diamond cubic elemental silicon, Os interstitial defect (Osᵢ), charge +1, spin 1/2, about D2d symmetry, nucleus: Si with 4 Si at 2.35 to 2.36 Å, 4.5 Å from the atom with the most spin, mean of 8 alike
functional: DD-PBE0 on HSE06 geometries
remark: sensitive to the k-mesh
atomic spin population (Voronoi partitioning): 0.004 electrons